Computed values

formula & system & functional & remark & result \\
\hline
Cl2 adsorbed on the clean Si-Co-Si-terminated CoSi2(111) surface & coverage 0.91 per nm², reacted: split into 2 × Cl (on Co and Si), 1 Cl-Cl bond opened & r²SCAN+rVV10 & - & nonlocal dispersion term of the adsorption energy -0.28 eV \\
MoOCl4 adsorbed on diamond(100)-(2×1), with one H on each dimer atom & coverage 0.99 per nm², intact & r²SCAN+rVV10 & the gap nearly closes, so it's sensitive to the cell and method & nonlocal dispersion term of the adsorption energy -0.42 eV; zero-point energy change on adsorption 0.00 eV; highest harmonic wavenumber of the adsorbate 1061 cm-1 \\
Cl2 adsorbed on bare Co(0001) & coverage 1.19 per nm², reacted: split into 2 × Cl (on Co), 1 Cl-Cl bond opened & r²SCAN+rVV10 & - & nonlocal dispersion term of the adsorption energy -0.34 eV \\
adsorbed Br2 on bare Rh(111) & coverage 1.01 per nm², reacted: split into 2 × Br (on Rh), 1 Br-Br bond opened & r²SCAN+rVV10 & - & nonlocal dispersion term of the adsorption energy -0.46 eV \\
GeH4 adsorbed on bare Pt(111) & coverage 0.94 per nm², reacted: split into GeH (on Pt) and 3 × H (on Pt), 3 Ge-H bonds opened & r²SCAN+rVV10 & - & nonlocal dispersion term of the adsorption energy -0.35 eV \\
atomic H adsorbed on fluorinated bixbyite Y2O3(111), with 9.3 F per nm² & adsorbate density 0.52 nm^-2 & r²SCAN+rVV10 & a self-trapped state could be lower; the gap nearly closes, so it's sensitive to the cell and method; one of several forms of this termination & nonlocal dispersion term of the adsorption energy -0.10 eV; zero-point energy change on adsorption 0.30 eV; highest harmonic wavenumber of the adsorbate 3691 cm-1 \\
adsorbed XeF2 on bare Ru(0001) & coverage 0.99 per nm², reacted: split into Xe (on Ru) and 2 × F (on Ru), 2 Xe-F bonds opened & r²SCAN+rVV10 & - & nonlocal dispersion term of the adsorption energy -0.39 eV \\
HCl on clean TiN(100) & coverage 0.86 per nm², reacted: split into Cl (on Ti) and H (on Ti), 1 Cl-H bond opened & r²SCAN+rVV10 & - & nonlocal dispersion term of the adsorption energy -0.14 eV \\
adsorbed Cl2 on clean Pnma NiSi(010), with b the shortest cell edge & coverage 0.89 per nm², reacted: split into 2 × Cl (on Si), 1 Cl-Cl bond opened & r²SCAN+rVV10 & the thin slab distorts; the surface is metastable, as it has a lower form & nonlocal dispersion term of the adsorption energy -0.23 eV \\
SiCl2 adsorbed on bare α-Al2O3(0001) & coverage 0.73 per nm², reacted: split into Si (on O) and 2 × Cl (on Al), 2 Si-Cl bonds opened & r²SCAN+rVV10 & - & nonlocal dispersion term of the adsorption energy -0.31 eV \\
WCl6 adsorbed on bare W(110) & coverage 0.88 per nm², reacted: split into WCl4 (on W) and 2 × Cl (on W), 2 W-Cl bonds opened & r²SCAN+rVV10 & - & nonlocal dispersion term of the adsorption energy -1.16 eV \\
F2 adsorbed on clean cubic TaN(100) (distorted) & coverage 0.65 per nm², reacted: split into 2 × F (on Ta), 1 F-F bond opened & r²SCAN+rVV10 & the thin slab distorts; the surface is metastable, as it has a lower form & nonlocal dispersion term of the adsorption energy -0.12 eV \\